Relaxed structures from a DFT study of interstitial Ni at the perfect 60° dislocation in Si (Fd-3m)

They can include metastable forms and reference structures, such as a clean host or a free molecule. Learned potentials proposed many of the starting structures, and made any amorphous part.

The defect in the dipole's cell (NiSi576), relaxed in r2SCAN:
577
Lattice="18.2425 -18.9558 -1.0481 21.6862 18.9558 0.6063 0 0 15.3992" pbc="T T T"
Si 23.823 -0.401 -0.18
Si 25.96 0.443 -0.175
Si 17.629 -2.761 -0.059
Si 19.82 -16.2 0.007
Si 22.106 -15.402 0.021
Si 15.479 -3.597 0.008
Si 22.111 -3.558 -0.028
Si 24.32 -2.737 -0.005
Si 15.482 -15.432 0.063
Si 15.636 -13.081 0.132
Si 22.272 -13.033 0.07
Si 24.547 -12.271 0.112
Si 17.842 -12.249 0.087
Si 17.89 -9.89 0.106
Si 24.594 -9.876 0.11
Si 20.101 -9.084 0.082
Si 13.501 -6.832 0.144
Si 20.05 -6.721 0.052
Si 26.845 -6.649 0.126
Si 15.642 -5.949 0.087
Si 22.262 -5.924 0.052
Si 11.3 -3.177 0.142
Si 13.54 -9.15 0.173
Si 26.851 -9.075 0.17
Si 29.1 -5.764 0.191
Si 29.105 -3.314 0.155
Si 11.34 -9.879 0.339
Si 10.893 -0.929 0.331
Si 31.542 -2.64 0.353
Si 32.236 -0.332 0.442
Si 9.129 -6.14 0.48
Si 38.792 -0.425 0.51
Si 34.507 0.397 0.512
Si 6.914 -6.78 0.601
Si 9.145 -3.855 0.586
Si 34.95 2.733 0.722
Si 4.99 -2.745 0.754
Si 30.802 3.83 0.904
Si 33.024 6.77 0.873
Si 5.434 -0.41 0.967
Si 7.709 0.31 1.038
Si 1.143 0.413 0.971
Si 30.81 6.12 0.99
Si 8.4 2.619 1.133
Si 28.598 9.871 1.136
Si 29.071 0.922 1.179
Si 28.626 3.249 1.324
Si 10.842 3.288 1.342
Si 10.842 5.742 1.297
Si 26.419 6.843 1.3
Si 13.088 9.057 1.317
Si 26.393 9.157 1.295
Si 24.301 13.072 1.346
Si 17.677 5.912 1.432
Si 24.283 5.951 1.381
Si 13.095 6.632 1.361
Si 19.888 6.71 1.428
Si 19.836 9.073 1.399
Si 15.344 9.86 1.374
Si 22.047 9.879 1.373
Si 22.096 12.238 1.393
Si 15.391 12.255 1.373
Si 17.665 13.02 1.412
Si 24.457 15.422 1.416
Si 15.624 2.725 1.496
Si 22.304 2.759 1.531
Si 17.832 3.546 1.515
Si 24.447 3.604 1.461
Si 17.831 15.388 1.462
Si 20.117 16.188 1.473
Si 13.977 -0.457 1.675
Si 20.542 -0.41 1.731
Si 16.116 0.388 1.665
Si 22.715 0.42 1.728
Si 27.177 -0.328 1.763
Si 18.755 -15.398 1.944
Si 18.759 -3.566 1.883
Si 14.379 -2.806 1.927
Si 20.944 -2.758 1.874
Si 16.519 -16.237 1.967
Si 18.928 -13.038 2.001
Si 21.167 -12.237 1.996
Si 21.22 -9.869 2.006
Si 16.796 -9.096 2.036
Si 23.458 -9.079 2.024
Si 16.739 -6.743 2.012
Si 23.423 -6.698 1.988
Si 18.923 -5.927 1.969
Si 25.658 -5.879 2.026
Si 12.367 -3.903 2.047
Si 25.558 -3.491 1.952
Si 27.814 -2.62 2.027
Si 14.576 -12.26 2.064
Si 14.612 -9.923 2.094
Si 27.975 -9.924 2.113
Si 30.231 -6.625 2.141
Si 12.439 -6.185 2.122
Si 32.52 -5.884 2.247
Si 10.243 -9.152 2.303
Si 32.641 -3.497 2.287
Si 34.987 -2.763 2.348
Si 31.195 0.716 2.262
Si 10.234 -6.854 2.366
Si 35.498 -0.431 2.436
Si 5.865 -5.962 2.55
Si 8.126 -2.95 2.547
Si 37.768 0.381 2.454
Si 5.939 -3.635 2.647
Si 33.965 3.618 2.665
Si 10.846 -0.897 2.776
Ni 27.609 1.727 2.799
Si 31.767 2.936 2.767
Si 34.057 5.947 2.769
Si 2.187 -0.396 2.897
Si 4.476 0.406 2.936
Si 8.568 -0.669 2.959
Si 4.952 2.743 2.993
Si 29.736 6.85 2.964
Si 29.706 9.149 3.034
Si 7.299 3.464 3.06
Si 7.419 5.855 3.093
Si 27.544 6.17 3.223
Si 9.708 6.597 3.199
Si 11.964 9.898 3.224
Si 25.305 9.942 3.222
Si 12.15 2.624 3.323
Si 14.287 5.875 3.307
Si 16.521 6.69 3.344
Si 23.189 6.728 3.316
Si 16.482 9.07 3.309
Si 23.135 9.083 3.293
Si 18.721 9.859 3.324
Si 18.773 12.228 3.334
Si 25.343 12.267 3.257
Si 21.013 13.03 3.329
Si 25.553 2.803 3.378
Si 14.397 3.493 3.385
Si 21.177 3.559 3.445
Si 27.601 3.885 3.373
Si 21.006 5.918 3.36
Si 21.189 15.39 3.388
Si 23.432 16.222 3.37
Si 12.691 0.305 3.503
Si 18.995 2.748 3.462
Si 17.223 -0.424 3.632
Si 19.386 0.401 3.627
Si 23.912 -0.378 3.68
Si 22.115 -3.551 3.82
Si 17.636 -2.768 3.798
Si 24.332 -2.732 3.845
Si 26.103 0.39 3.764
Si 19.82 -16.196 3.858
Si 15.465 -15.431 3.901
Si 22.103 -15.395 3.87
Si 22.271 -13.029 3.919
Si 17.839 -12.251 3.934
Si 20.101 -9.084 3.93
Si 20.052 -6.718 3.898
Si 15.64 -5.958 3.942
Si 22.266 -5.92 3.899
Si 15.489 -3.603 3.853
Si 11.222 -2.997 3.857
Si 15.629 -13.077 3.97
Si 24.544 -12.267 3.959
Si 17.889 -9.89 3.954
Si 24.592 -9.875 3.958
Si 26.849 -9.078 4.018
Si 13.511 -6.875 4.049
Si 26.84 -6.653 3.974
Si 29.094 -5.773 4.041
Si 29.09 -3.327 4.006
Si 13.54 -9.187 4.052
Si 11.333 -9.911 4.194
Si 31.508 -2.644 4.196
Si 32.058 -0.305 4.21
Si 9.138 -6.094 4.319
Si 34.401 0.409 4.325
Si 6.923 -6.752 4.444
Si 9.137 -3.796 4.412
Si 38.803 -0.43 4.365
Si 5.015 -2.747 4.621
Si 34.923 2.735 4.559
Si 33.007 6.734 4.731
Si 1.131 0.419 4.816
Si 30.777 3.766 4.757
Si 5.534 -0.422 4.858
Si 30.791 6.069 4.854
Si 7.879 0.289 4.976
Si 8.433 2.625 4.994
Si 28.6 9.896 4.983
Si 26.411 6.885 5.139
Si 26.388 9.191 5.132
Si 28.693 2.918 5.246
Si 10.857 3.296 5.201
Si 10.848 5.746 5.152
Si 24.299 5.928 5.23
Si 13.098 6.633 5.212
Si 13.09 9.058 5.169
Si 15.345 9.858 5.226
Si 22.048 9.879 5.225
Si 22.097 12.24 5.246
Si 15.393 12.25 5.226
Si 24.307 13.067 5.208
Si 15.613 2.724 5.343
Si 24.471 3.566 5.316
Si 17.673 5.908 5.284
Si 19.886 6.706 5.282
Si 19.836 9.072 5.251
Si 17.666 13.015 5.263
Si 17.835 15.381 5.313
Si 24.472 15.421 5.28
Si 20.117 16.184 5.323
Si 22.311 2.756 5.38
Si 17.828 3.54 5.365
Si 13.845 -0.504 5.498
Si 16.011 0.376 5.5
Si 20.55 -0.415 5.563
Si 22.711 0.413 5.556
Si 18.762 -3.572 5.736
Si 20.945 -2.762 5.723
Si 27.24 -0.399 5.748
Si 16.504 -16.233 5.81
Si 18.747 -15.402 5.793
Si 21.163 -12.242 5.847
Si 23.413 -6.711 5.839
Si 18.93 -5.931 5.819
Si 12.292 -3.739 5.81
Si 25.537 -3.522 5.806
Si 14.379 -2.812 5.764
Si 18.922 -13.042 5.851
Si 14.59 -12.277 5.92
Si 21.214 -9.875 5.857
Si 16.8 -9.097 5.886
Si 23.453 -9.09 5.875
Si 16.747 -6.742 5.863
Si 12.386 -6.065 5.938
Si 25.647 -5.902 5.879
Si 27.796 -2.693 5.898
Si 14.628 -9.951 5.954
Si 27.975 -9.919 5.963
Si 30.231 -6.621 5.993
Si 10.238 -9.148 6.142
Si 32.519 -5.873 6.092
Si 32.642 -3.482 6.128
Si 10.221 -6.845 6.204
Si 34.986 -2.757 6.19
Si 35.459 -0.419 6.247
Si 31.362 0.651 6.225
Si 37.747 0.385 6.285
Si 5.882 -5.955 6.407
Si 8.187 -2.949 6.42
Si 29.081 0.843 6.406
Si 5.983 -3.626 6.512
Si 33.988 3.62 6.528
Si 31.796 2.938 6.629
Si 34.068 5.947 6.626
Si 2.166 -0.392 6.728
Si 4.437 0.418 6.747
Si 4.95 2.748 6.835
Si 29.706 6.843 6.807
Si 8.77 -0.725 6.916
Si 7.298 3.479 6.9
Si 7.418 5.866 6.939
Si 29.699 9.144 6.872
Si 27.506 6.149 7.036
Si 9.708 6.603 7.047
Si 27.582 3.859 7.085
Si 23.142 9.082 7.14
Si 11.964 9.901 7.075
Si 25.321 9.924 7.088
Si 25.36 12.258 7.116
Si 12.152 2.592 7.181
Si 14.394 3.482 7.238
Si 14.283 5.867 7.159
Si 21.015 5.915 7.21
Si 16.517 6.686 7.195
Si 23.201 6.726 7.159
Si 16.48 9.066 7.16
Si 18.718 9.857 7.175
Si 18.77 12.225 7.186
Si 21.009 13.027 7.179
Si 21.181 15.387 7.237
Si 23.417 16.227 7.213
Si 18.999 2.747 7.31
Si 25.566 2.774 7.251
Si 21.184 3.555 7.294
Si 17.221 -0.42 7.448
Si 12.754 0.278 7.426
Si 23.815 -0.411 7.525
Si 19.397 0.399 7.458
Si 25.955 0.424 7.543
Si 17.628 -2.762 7.641
Si 19.819 -16.2 7.707
Si 22.106 -15.402 7.721
Si 15.479 -3.598 7.707
Si 22.104 -3.564 7.671
Si 24.313 -2.747 7.693
Si 15.475 -15.433 7.762
Si 15.633 -13.082 7.831
Si 22.272 -13.034 7.77
Si 17.839 -12.251 7.786
Si 24.546 -12.272 7.812
Si 17.888 -9.892 7.805
Si 24.593 -9.878 7.81
Si 20.099 -9.087 7.781
Si 13.5 -6.833 7.843
Si 20.047 -6.724 7.752
Si 26.842 -6.654 7.827
Si 15.641 -5.951 7.786
Si 22.259 -5.929 7.751
Si 11.299 -3.179 7.842
Si 13.539 -9.151 7.872
Si 26.85 -9.079 7.87
Si 29.1 -5.775 7.9
Si 29.103 -3.33 7.868
Si 11.34 -9.882 8.038
Si 10.893 -0.931 8.03
Si 31.539 -2.639 8.055
Si 32.222 -0.326 8.149
Si 9.128 -6.143 8.179
Si 38.789 -0.424 8.211
Si 34.498 0.396 8.214
Si 6.913 -6.785 8.3
Si 9.144 -3.858 8.286
Si 34.94 2.732 8.421
Si 4.99 -2.745 8.454
Si 30.791 3.841 8.594
Si 33.023 6.768 8.574
Si 5.434 -0.41 8.667
Si 7.709 0.31 8.738
Si 1.141 0.414 8.672
Si 30.808 6.127 8.694
Si 8.4 2.619 8.833
Si 28.597 9.865 8.835
Si 29.043 0.913 8.853
Si 28.634 3.163 9.012
Si 10.842 3.288 9.042
Si 10.841 5.742 8.997
Si 26.441 6.807 9.015
Si 13.088 9.056 9.018
Si 26.399 9.129 8.996
Si 24.299 13.075 9.047
Si 17.677 5.911 9.131
Si 24.296 5.932 9.085
Si 13.094 6.631 9.061
Si 19.888 6.709 9.127
Si 19.836 9.072 9.098
Si 15.343 9.86 9.075
Si 22.048 9.876 9.071
Si 22.096 12.237 9.092
Si 15.391 12.255 9.074
Si 17.664 13.02 9.112
Si 24.456 15.425 9.117
Si 15.624 2.724 9.195
Si 22.311 2.745 9.236
Si 17.833 3.545 9.213
Si 24.462 3.578 9.166
Si 17.83 15.389 9.163
Si 20.115 16.189 9.174
Si 13.976 -0.458 9.375
Si 20.537 -0.415 9.432
Si 16.114 0.387 9.364
Si 22.713 0.403 9.439
Si 27.188 -0.296 9.482
Si 18.753 -15.399 9.643
Si 18.756 -3.569 9.583
Si 14.377 -2.809 9.627
Si 20.941 -2.762 9.574
Si 16.515 -16.237 9.666
Si 18.926 -13.039 9.7
Si 21.166 -12.238 9.696
Si 21.218 -9.871 9.706
Si 16.794 -9.098 9.735
Si 23.457 -9.082 9.724
Si 16.737 -6.745 9.712
Si 23.42 -6.702 9.688
Si 18.922 -5.929 9.669
Si 25.655 -5.886 9.728
Si 12.365 -3.907 9.746
Si 25.545 -3.5 9.651
Si 27.787 -2.613 9.718
Si 14.574 -12.262 9.764
Si 14.61 -9.925 9.793
Si 27.974 -9.925 9.814
Si 30.232 -6.63 9.847
Si 12.435 -6.19 9.821
Si 32.519 -5.883 9.948
Si 10.236 -9.163 10.002
Si 32.639 -3.495 9.988
Si 34.985 -2.762 10.049
Si 31.163 0.712 9.971
Si 10.23 -6.863 10.065
Si 35.489 -0.429 10.14
Si 5.865 -5.964 10.248
Si 8.126 -2.951 10.246
Si 37.762 0.381 10.156
Si 5.939 -3.637 10.346
Si 33.953 3.614 10.366
Si 10.846 -0.898 10.476
Si 31.75 2.937 10.461
Si 34.054 5.944 10.47
Si 2.187 -0.395 10.596
Si 4.477 0.406 10.635
Si 8.568 -0.669 10.658
Si 4.952 2.743 10.693
Si 29.715 6.829 10.669
Si 29.698 9.131 10.732
Si 7.299 3.464 10.759
Si 7.419 5.855 10.793
Si 27.547 6.053 10.928
Si 9.708 6.596 10.899
Si 11.964 9.895 10.927
Si 25.309 9.935 10.914
Si 12.15 2.623 11.022
Si 27.641 3.728 11.045
Si 14.287 5.874 11.006
Si 16.521 6.69 11.043
Si 23.191 6.726 11.009
Si 16.482 9.07 11.008
Si 23.137 9.081 10.988
Si 18.72 9.859 11.022
Si 18.773 12.228 11.033
Si 25.345 12.262 10.952
Si 21.013 13.03 11.027
Si 25.557 2.798 11.115
Si 14.397 3.492 11.083
Si 21.177 3.558 11.142
Si 21.007 5.916 11.058
Si 21.189 15.391 11.086
Si 23.431 16.225 11.069
Si 12.69 0.304 11.203
Si 18.995 2.747 11.16
Si 17.222 -0.424 11.332
Si 19.384 0.4 11.326
Si 23.929 -0.389 11.387
Si 26.096 0.492 11.404
Si 22.111 -3.554 11.52
Si 17.636 -2.767 11.498
Si 24.327 -2.738 11.546
Si 19.819 -16.196 11.557
Si 15.463 -15.432 11.599
Si 22.102 -15.394 11.569
Si 22.27 -13.029 11.619
Si 17.839 -12.251 11.634
Si 20.101 -9.085 11.63
Si 20.051 -6.719 11.598
Si 15.641 -5.957 11.642
Si 22.264 -5.922 11.6
Si 15.489 -3.602 11.552
Si 11.222 -2.999 11.556
Si 15.629 -13.077 11.669
Si 24.544 -12.267 11.659
Si 17.888 -9.891 11.653
Si 24.592 -9.875 11.658
Si 26.848 -9.077 11.718
Si 13.513 -6.872 11.748
Si 26.839 -6.653 11.675
Si 29.09 -5.767 11.739
Si 29.08 -3.316 11.697
Si 13.543 -9.182 11.752
Si 11.338 -9.904 11.894
Si 31.502 -2.641 11.895
Si 32.039 -0.301 11.919
Si 9.137 -6.096 12.017
Si 34.39 0.41 12.03
Si 6.924 -6.755 12.143
Si 9.137 -3.798 12.11
Si 38.804 -0.43 12.064
Si 5.016 -2.747 12.319
Si 34.92 2.735 12.258
Si 33.014 6.743 12.432
Si 1.131 0.42 12.515
Si 30.802 3.784 12.47
Si 5.535 -0.422 12.557
Si 30.801 6.083 12.555
Si 7.879 0.289 12.675
Si 8.433 2.625 12.693
Si 28.6 9.892 12.681
Si 26.419 6.867 12.814
Si 26.392 9.176 12.818
Si 10.857 3.296 12.9
Si 10.848 5.746 12.851
Si 24.294 5.946 12.932
Si 13.099 6.632 12.912
Si 13.091 9.055 12.869
Si 19.836 9.073 12.948
Si 15.345 9.857 12.926
Si 22.047 9.882 12.919
Si 15.394 12.25 12.925
Si 22.097 12.241 12.942
Si 24.307 13.067 12.902
Si 15.612 2.724 13.042
Si 28.71 2.989 12.998
Si 24.449 3.591 13.027
Si 17.673 5.908 12.982
Si 19.885 6.708 12.978
Si 17.667 13.015 12.962
Si 17.835 15.38 13.012
Si 24.472 15.421 12.977
Si 20.117 16.184 13.022
Si 22.303 2.756 13.081
Si 17.826 3.54 13.063
Si 13.844 -0.503 13.198
Si 16.011 0.376 13.2
Si 20.552 -0.413 13.261
Si 22.715 0.412 13.252
Si 18.764 -3.571 13.436
Si 20.946 -2.76 13.424
Si 27.246 -0.318 13.4
Si 16.506 -16.233 13.508
Si 18.748 -15.401 13.492
Si 21.164 -12.24 13.547
Si 23.417 -6.704 13.539
Si 18.931 -5.929 13.519
Si 12.293 -3.738 13.51
Si 25.544 -3.506 13.505
Si 14.38 -2.811 13.464
Si 18.923 -13.041 13.55
Si 14.594 -12.275 13.62
Si 21.216 -9.872 13.557
Si 16.801 -9.095 13.586
Si 23.456 -9.084 13.575
Si 16.747 -6.74 13.562
Si 12.388 -6.063 13.637
Si 25.653 -5.89 13.58
Si 27.793 -2.638 13.579
Si 14.629 -9.949 13.653
Si 27.975 -9.918 13.663
Si 30.231 -6.619 13.689
Si 10.24 -9.144 13.842
Si 32.519 -5.873 13.79
Si 32.641 -3.482 13.824
Si 10.222 -6.841 13.904
Si 34.987 -2.757 13.888
Si 35.462 -0.419 13.944
Si 31.35 0.66 13.941
Si 37.75 0.385 13.983
Si 5.883 -5.955 14.104
Si 8.188 -2.949 14.119
Si 29.068 0.911 14.127
Si 5.983 -3.625 14.21
Si 33.999 3.625 14.23
Si 31.813 2.938 14.336
Si 34.073 5.951 14.326
Si 2.167 -0.393 14.426
Si 4.437 0.417 14.445
Si 4.95 2.748 14.534
Si 29.707 6.848 14.507
Si 8.77 -0.725 14.616
Si 7.298 3.479 14.6
Si 7.418 5.866 14.638
Si 29.702 9.149 14.573
Si 27.498 6.183 14.736
Si 9.708 6.604 14.747
Si 27.564 3.902 14.801
Si 23.139 9.093 14.837
Si 11.965 9.902 14.772
Si 25.321 9.924 14.774
Si 25.361 12.258 14.808
Si 12.153 2.592 14.881
Si 14.394 3.482 14.938
Si 14.284 5.867 14.859
Si 21.012 5.919 14.907
Si 16.518 6.685 14.895
Si 23.193 6.742 14.856
Si 16.481 9.065 14.859
Si 18.719 9.857 14.873
Si 18.771 12.224 14.885
Si 21.01 13.026 14.878
Si 21.182 15.386 14.936
Si 23.418 16.225 14.911
Si 18.993 2.748 15.008
Si 25.557 2.795 14.954
Si 21.175 3.559 14.992
Si 17.223 -0.419 15.148
Si 12.754 0.279 15.126
Si 19.399 0.401 15.156
